We ran HSE06 hybrid DFT on the HfCoNiGa (110) surface [F-43m, cubic] (thickness t = 8.5 Å) and found that its theoretical band gap is 0.00 eV.
When Mg3SSe2 [Cc, monoclinic] is calculated with HSE06 hybrid DFT, the theoretical band gap is 3.83 eV.
We ran DFT (PBEsol) on the Sc2AsSe (11-20) surface [R-3m, rhombohedral] (thickness t = 5.7 Å) and found that its theoretical band gap is 0.00 eV.
We ran HISS on ScBi2S4Cl [C2/m, monoclinic] and found that its theoretical band gap is 3.00 eV.